Computed values

PBE predicts that Ni2PtPdTi4Si4 (space group Pm) has a mean bond length at the Pt site for 12-fold coordination of 2.716 angstrom and a mean bond length at the Pd site for 12-fold coordination of 2.719 angstrom.